Simulation summary

When Na2AgAs in Pnma is calculated with r2SCAN+rVV10, the shear modulus is 16 GPa and the Young's modulus is 41 GPa.